hexagonal Ti2Ge (space group P-62m), (10-10) facet, film 17.9 angstroms in thickness; r2SCAN; work function 4.0 eV
tetragonal Ta5Te2 (space group I4/mmm), 2D slab, 2 ML; rVV10; work function 4.0 eV
tetragonal GaFe2Ti3 (space group P4/mmm), (110) facet, film 8.2 angstroms in thickness; rMS-RPBEl; work function 4.2 eV
monoclinic In2ZnPd8 (space group C2/m), (110) facet, film 11.7 angstroms in thickness; TM; work function 4.5 eV
Pt7Ag4 (space group C2/m), (001) surface, 6.7 Å film; SG4; work function 5.4 eV
hexagonal Pd5Ir (space group P-6m2), (11-20) facet, film 6.8 angstroms in thickness; PBEsol; work function 4.9 eV
monoclinic Mo2V9 (space group C2/m), (110) facet, film 4.0 angstroms in thickness; rev-vdW-DF2; work function 4.3 eV
monoclinic Al6Cu2AgNi (space group Cm), (010) facet, film 4.1 angstroms in thickness; HSE06; work function 4.5 eV
ScPt2In (space group Fm-3m), (110) surface, 9.2 Å film; HSE06 (remark: doubtful); work function 4.1 eV
HfNiAl (space group P-62m), (10-10) surface, 11.8 Å film; v2-sregTM; work function 4.0 eV
GaBi2 (space group I4/mmm), (110) surface, 13.2 Å film; PBEsol; work function 4.0 eV
trigonal Ga2Pd2ScY (space group P-3m1), (10-10) facet, film 11.4 angstroms in thickness; WC; work function 4.3 eV
tetragonal Ga2CuAuLa (space group P4/nmm), (110) facet, film 8.7 angstroms in thickness; PBEsol; work function 3.9 eV
orthorhombic MnB (space group Cmcm), (100) facet, film 4.4 angstroms in thickness; SOGGA; work function 4.4 eV
MgRuIn2 (space group Cmcm), (110) surface, 9.7 Å film; SG4; work function 3.6 eV
ScHfCu (space group I4mm), (110) surface, 6.7 Å film; HSE06; work function 3.4 eV